Calculated properties

| formula | symmetry | theory | calculated minimum direct band gap [eV] | calculated band gap including spin-orbit coupling [eV] | calculated lowest direct bandgap including spin-orbit interaction [eV] |
|---|---|---|---|---|---|
| NaBiSe$_2$ | R$\bar{3}$m | HSE06 hybrid DFT | 1.83 | 1.08 | 1.17 |